First-principles data

Task: estimate the PBEsol ΔSCF on r2SCAN+rVV10 geometries result for a surface Ga atom (bonded to 3 N, and to Cl of the adsorbate; 0.1 Å below the adsorbate-free surface's top heavy atom; Ga-N 1.84 to 1.95 Å, Ga-adsorbate Cl 2.34 Å; one of 2 alike) beside intact adsorbed TaCl5 on clean (10-10) surface of GaN (coverage 1.01 per nm²) (remark: its lab check passed, but had no case like this; partly dissociated, with a bond stretched by over 18%).
Answer: Ga 2p3/2 core-level shift with respect to the substrate line 0.24 eV